Computed values

Compound, Symmetry, Case, Theory, Remark, Result
ZrHfO₄, "P1̄, triclinic", "Zr-site Mg (Mg_Zr), alloy with an ordered atomic arrangement", r²SCAN with HSE06 band edges + a polaron self-interaction correction, a charge may not be stable; the host's gap may be too narrow; the carriers probably lie mostly on the host's atoms, (-/2-) level relative to the valence band maximum 1.33 eV; (-/2-) level's depth below the conduction band minimum 4.05 eV
fluorite CaF₂, -, "F-site O next to H in an interstitial position (O_F–Hᵢ), minimum-energy configuration at every charge state", DD-r²SCAN, not checked against measurements, "(+/0) level relative to the valence band maximum 4.26 eV; shift per unit pressure of the (+1/0) defect level measured from the valence band edge, ET − EV -21 meV/GPa; d[EC − ε(+1/0)]/dP 92 meV/GPa"
AlN, -, Fe in an interstitial position (Feᵢ), DD-RSH-CAM, a lower state may be missing; less sure for a partly filled d or f shell; this method missed its lab check, (3+/2+) level relative to the valence band maximum 1.05 eV; (3+/2+) level's depth below the conduction band minimum 5.35 eV; (2+/+) level relative to the valence band maximum 3.16 eV; (2+/+) level's depth below the conduction band minimum 3.24 eV; (+/0) level relative to the valence band maximum 5.48 eV; (+/0) level's depth below the conduction band minimum 0.91 eV
Nb_Zr in free-standing monolayer 1T-ZrS₂, -, -, dielectric-dependent range-separated hybrid r²SCAN, such values missed their lab check, "(-/2-) level relative to the valence band maximum 2.69 eV; (-/2-) level's depth below the conduction band minimum 0.17 eV; Fermi-level position of the -1/-2 charge-state transition, with the vacuum level as zero -4.82 eV"
intralayer S interstitial in free-standing monolayer GaS, -, -, r²SCAN+rVV10, such values missed their lab check, "(0/-) level relative to the valence band maximum 3.06 eV; (0/-) level's depth below the conduction band minimum -0.25 eV; Fermi-level position of the 0/-1 charge-state transition, with the vacuum level as zero -3.44 eV; (2+/0) level relative to the valence band maximum -0.41 eV; (2+/0) level's depth below the conduction band minimum 3.21 eV; Fermi-level position of the +2/0 charge-state transition, with the vacuum level as zero -6.90 eV"
beta-Ga₂O₃, -, "Ga-site As (As_Ga), Wyckoff position 4i, 6-fold coordinated by O, average bond length 2.00 Å", DD-RSH-CAM, the host's gap may be too wide, (2+/0) level relative to the valence band maximum 4.08 eV; (2+/0) level's depth below the conduction band minimum 1.67 eV
2H-WSe₂, "P6₃/mmc, hexagonal", W-site Cd (Cd_W), DD-RSH-CAM, -, (0/-) level relative to the valence band maximum 0.42 eV; (0/-) level's depth below the conduction band minimum 1.09 eV; (-/2-) level relative to the valence band maximum 1.18 eV; (-/2-) level's depth below the conduction band minimum 0.33 eV
Si, -, "C–vacancy pair (C_Si–V_Si), minimum-energy configuration at every charge state", r²SCAN, the spin is unsure, "(+/0) level relative to the valence band maximum 0.07 eV; shift per unit pressure of the (+1/0) defect level measured from the valence band edge, ET − EV -31 meV/GPa; d[EC − ε(+1/0)]/dP 13 meV/GPa"
beta-SiC, -, C-site Cl (Cl_C), HSE06 + a hydrogenic model with r²SCAN's band mass, -, (+/0) level relative to the valence band maximum 2.19 eV; (+/0) level's depth below the conduction band minimum 0.04 eV
tetragonal BaTiO3, P4mm, interstitial Si, r²SCAN with HSE06 band edges + a hydrogenic model with r²SCAN's band mass, the perfect host is probably unstable at 0 K; a lower state may be missing; the host's gap is unsure, (4+/3+) level relative to the valence band maximum 3.29 eV; (4+/3+) level's depth below the conduction band minimum 0.02 eV; (3+/2+) level relative to the valence band maximum 3.30 eV; (3+/2+) level's depth below the conduction band minimum 0.01 eV; (2+/+) level relative to the valence band maximum 3.30 eV; (2+/+) level's depth below the conduction band minimum 0.00 eV
beta-Si3N4, P63/m, "C on Si's site next to O on N's site, in its lowest form at each charge", r²SCAN, its two charges lie on unlike sites or axes; not checked against measurements, "(0/-) level relative to the valence band maximum 3.31 eV; shift per unit pressure of the (0/-1) defect level measured from the valence band edge, ET − EV 13 meV/GPa; d[EC − ε(0/-1)]/dP 1 meV/GPa"
an adatom of Si on free-standing monolayer 2H-MoSe2, -, -, rev-vdW-DF2, such values missed their lab check, "(2+/+) level relative to the valence band maximum 0.03 eV; (2+/+) level's depth below the conduction band minimum 1.46 eV; Fermi-level position of the +2/+1 charge-state transition, with the vacuum level as zero -5.50 eV"